DFT results

| Formula | Symmetry | System | Theory | Result |
|---|---|---|---|---|
| Zn2OCl2 | Fddd, no. 70 | under uniaxial strain of +1% in the [001] direction | DFT-HSE06 | longest center-to-vertex distance in the Cl coordination polyhedron 2.444 angstrom; average lateral strain -0.586 % |
| Pb4H6Cl10Si4 | P-1, no. 2 | - | r2SCAN+D3(BJ) | longest center-to-vertex distance in the Cl coordination polyhedron 2.073 angstrom |
| Ta2GaCl6 | C2/m, no. 12 | -0.5% (001) biaxial strain | r2SCAN+rVV10 | longest center-to-vertex distance in the Cl coordination polyhedron 2.546 angstrom; out-of-plane strain normal to (001) 0.211 % |
| C2H3AuClN | P21/m | at 0.5 GPa | r2SCAN+D3(BJ) | longest center-to-vertex distance in the Cl coordination polyhedron 2.282 angstrom; relative volume change -3.687 % |
| Sr2BiSbO4BrCl | Pm, no. 6 | at 8 GPa | DFT-HSE06 | longest center-to-vertex distance in the Cl coordination polyhedron 3.002 angstrom; relative volume change -14.16 % |
| C18H4Cl4N4S4 | P-1, no. 2 | - | HSE06+D3 | longest center-to-vertex distance in the Cl coordination polyhedron 1.706 angstrom |
| C2Cl4N3P | Cmcm, no. 63 | - | HSE06+D3 | longest center-to-vertex distance in the Cl coordination polyhedron 1.962 angstrom |
| C16H11ClO | P1, no. 1 | +1% (001) biaxial strain | r2SCAN+D3(BJ) | longest center-to-vertex distance in the Cl coordination polyhedron 1.735 angstrom; out-of-plane strain normal to (001) -0.870 % |
| C12H36Cl12O6S6Tc3 | P-1, no. 2 | - | r2SCAN+rVV10 | longest center-to-vertex distance in the Cl coordination polyhedron 3.057 angstrom |
| AgH2OCl | Pmma, no. 51 | -2% (001) biaxial strain | DFT-r2SCAN | longest center-to-vertex distance in the Cl coordination polyhedron 2.239 angstrom; out-of-plane strain normal to (001) 2.708 % |
| HCl | Pnma, no. 62 | at 3 GPa | HSE06+D3 | longest center-to-vertex distance in the Cl coordination polyhedron 1.300 angstrom; relative volume change -24.98 % |
| SiCl2F3I | Cmce | at 1 GPa | r2SCAN+D3(BJ) | longest center-to-vertex distance in the Cl coordination polyhedron 2.513 angstrom; relative volume change -6.843 % |
| C18H16Cl2N4Pd | P-1 | at 0.5 GPa | HSE06+D3 | longest center-to-vertex distance in the Cl coordination polyhedron 2.296 angstrom; relative volume change -3.705 % |
| GeCl2Br2 | C2/c, no. 15 | at 6 GPa | HSE06+D3 | longest center-to-vertex distance in the Cl coordination polyhedron 2.106 angstrom; relative volume change -32.84 % |
| C4Cl4S3 | P-1 | -0.75% biaxial strain in the (001) plane | HSE06+D3 | longest center-to-vertex distance in the Cl coordination polyhedron 2.034 angstrom; out-of-plane strain normal to (001) 0.411 % |
| ScBi2SeS3Cl | Cm | +1.5% biaxial strain in the (001) plane | DFT-HSE06 | longest center-to-vertex distance in the Cl coordination polyhedron 4.214 angstrom; out-of-plane strain normal to (001) -0.963 % |